crystal	space group	method	result
RbPbIO6	P6_322, #182	r2SCAN meta-GGA	average Bader charge of Rb 0.92 e; average Bader charge of Pb 2.17 e; average Bader charge of I 3.56 e; average Bader charge of O -1.11 e
Hf3IrSi3	C2/m, #12	r2SCAN meta-GGA	average Bader charge of Hf 1.48 e; average Bader charge of Ir -2.05 e; average Bader charge of Si -0.79 e